{"formula": "2H-WS2", "sg": "P63/mmc", "case": "C on S's site next to Mo on W's site, 2H polytype, at the measured lattice, charge 0, Cs symmetry, local vibrational mode: the 4th highest of 5, mostly of atoms other than the defect's C, in a phonon gap", "xc": "DFT-r2SCAN", "remark": "its lab check passed, but had no case like this", "wave number within the harmonic approximation [1/cm]": 204}
{"formula": "A-La2O3", "case": "hydrogen interstitial defect next to an aluminum-on-lanthanum substitution (H_i–Al_La), charge -1, Cs symmetry, local vibrational mode: the 7th highest of 7, mainly a stretch of O-Al", "xc": "DFT-r2SCAN", "remark": "its lab check passed, but had no case like this", "wave number within the harmonic approximation [1/cm]": 606, "harmonic LVM frequency with one ¹⁶O located 1.81 Å from the defect Al replaced by ¹⁸O [1/cm]": 594}
{"formula": "Si0.5Ge0.5(100) bearing OH at the Si end and H at the Ge end of each dimer, zigzagging along the dimer row", "case": "band of the rock of CH3 bonded to Si (mixed with the antisymmetric Si-C stretch of CH3 bonded to Si; the 2nd highest in wavenumber of 3 such; 2 modes per cell) at the reacting site after the step O-H* + SiMe3(NMe2) → O-SiMe3* + HNMe2, in-plane cell area of 1.2 nm²", "xc": "rev-vdW-DF2", "remark": "one random arrangement of the alloy; the product may have lower forms", "harmonic band position averaged over modes with intensities as weights [1/cm]": 750}
{"formula": "ZB InP", "case": "indium vacancy defect next to a silicon-on-indium substitution (VIn–SiIn), charge -1, C1 symmetry, local vibrational mode: the highest of 7, mainly a stretch of P-Si", "xc": "DFT-r2SCAN", "remark": "a nearby empty level may soften the modes too much", "wave number within the harmonic approximation [1/cm]": 444, "harmonic vibrational frequency (64-site supercell, single k-point) [1/cm]": 446, "harmonic vibrational frequency with silicon-30 substituted for the defect's silicon-28 atom [1/cm]": 434}
{"formula": "hydroxylated α-cristobalite SiO2(101) (single silanols, 4.9 OH/nm²)", "case": "band of the Si-O stretch of O bonded to La and Si (one mode per cell) at the reacting site after the step La-O-H* + HfCl4 → La-O-HfCl3* + HCl (earlier: LaCp3 binds at O-H and loses Cp as CpH, then H2O replaces the grafted group's Cp with OH, releasing CpH (twice)), in-plane cell area of 1.6 nm²", "xc": "r2SCAN+rVV10", "remark": "such values missed their lab check in r2SCAN+rVV10; the product may have lower forms", "wave number (harmonic) [1/cm]": 1014, "harmonic vibrational frequency upon H-to-D isotopic substitution [1/cm]": 1021}
{"formula": "HfO2", "sg": "Pca21", "case": "carbon-on-oxygen substitution (CO), charge +1, at a 4-fold site of O, C1 symmetry, local vibrational mode: the only one, mainly a stretch of O-C", "xc": "RPBE at r2SCAN's lattice", "remark": "its lab check passed, but had no case like this", "wave number within the harmonic approximation [1/cm]": 895}
{"formula": "zinc-blende GaAs", "sg": "F-43m", "case": "C on As's site next to Sn on Ga's site, charge 0, C3v symmetry, local vibrational mode: the highest of 2, 2-fold degenerate", "xc": "RPBE at r2SCAN's lattice", "harmonic vibrational frequency (64-site supercell, single k-point) [1/cm]": 567}
{"formula": "clean Mo(110) surface", "case": "band of the skeletal bend at Si bonded to three F and Mo (mixed with the Mo-F stretch of F bonded to Mo and Si; the lower in wavenumber of 2 such; one mode per cell) at the reacting site before the step F* + SiF3* → SiF4 (earlier: SiF4 dissociates at its bond to F), in-plane cell area of 1.1 nm²", "xc": "DFT-PBEsol", "remark": "such values missed their lab check in r2SCAN+rVV10", "wave number (harmonic) [1/cm]": 300}
{"formula": "wurtzite AlN", "sg": "P63mc", "case": "native nitrogen interstitial next to a boron-on-aluminum substitution (N_i–B_Al), charge +3, Cs symmetry, local vibrational mode: the 2nd highest of 5", "xc": "RPBE at r2SCAN's lattice", "remark": "the structure may be metastable in r2SCAN", "wave number within the harmonic approximation [1/cm]": 1194}
{"formula": "β-Si3N4(0001) with NH2 and NH coverages of 6.0 and 6.0 nm⁻²", "case": "band of the antisymmetric N-H stretch of NH2 bonded to Hf (one mode per cell) at the reacting site before the step N-Hf(NH2)(NEtMe)2* + NH3 → N-Hf(NH2)2(NEtMe)* + HNEtMe (earlier: Hf(NEtMe)4 binds at N-H and loses NEtMe as HNEtMe, then NH3 replaces the grafted group's NEtMe with NH2, releasing HNEtMe), in-plane cell area of 1.5 nm²", "xc": "DFT-PBEsol", "remark": "such values missed their lab check in r2SCAN+rVV10", "wave number (harmonic) [1/cm]": 3485}
{"formula": "amorphous InGaZnO4 with 6.9 OH per nm²", "case": "band of the rock of CH3 bonded to Sn (the higher in wavenumber of 2 such; 3 modes per cell) at the reacting site before the step O-SnMe3* + H2O → O-SnMe2(OH)* + CH4 (earlier: SnMe4 binds at O-H and loses Me as CH4), 1.2 nm² cell", "xc": "r2SCAN+rVV10", "remark": "such values missed their lab check in r2SCAN+rVV10; one small patch, and a learned potential made the glass", "harmonic band position averaged over modes with intensities as weights [1/cm]": 794, "harmonic vibrational frequency upon H-to-D isotopic substitution [1/cm]": 605}
{"formula": "Ge(100)-(2×1), with one SH and one H on each dimer, and every SH on the same side of the row", "case": "band of the S-H stretch of weakly hydrogen-bonded SH bonded to Ge (3 modes per cell), 1.3 nm² cell", "xc": "rev-vdW-DF2", "harmonic band position averaged over modes with intensities as weights [1/cm]": 2477}